compound & space group & theory & net spin moment [Bohr magnetons per atom] \\
\hline
zircon-type ScVO4 & I41/amd & r²SCAN & 0.0 \\
rhombohedral Cu$_{4}$S$_{3}$ & R$\bar{3}$m & r²SCAN & 0.0 \\
trigonal KNa$_{13}$Ra$_{7}$Ba$_{14}$Hg$_{7}$As$_{14}$S$_{14}$ & P3 & r²SCAN & 0.0 \\
tetragonal SrScSbS & P4/nmm & r²SCAN & 0.0 \\
orthorhombic ZrCu$_{2}$P$_{2}$ & Pnma & r²SCAN & 0.0 \\
rhombohedral Ba$_{2}$Mg$_{14}$Pt$_{8}$Cu$_{21}$ & R3m & r²SCAN & 0.0 \\
monoclinic Zn$_{24}$S$_{23}$ & Pm & LDA & 0.0 \\
monoclinic BaThS$_{4}$ & P2$_{1}$ & rev-vdW-DF2 & 0.0 \\
tetragonal Cu$_{4}$Mg$_{7}$PtAl$_{4}$Se$_{16}$ & P$\bar{4}$ & r²SCAN & 0.0 \\
tetragonal V$_{4}$Si$_{5}$As$_{3}$ & P4mm & r²SCAN & 0.0 \\
cubic Pd$_{3}$Cu$_{2}$S & P4$_{1}$32 & r²SCAN & 0.0 \\
cubic Ti$_{16}$IrPt$_{15}$Ge$_{16}$ & I$\bar{4}$3m & r²SCAN & 0.0 \\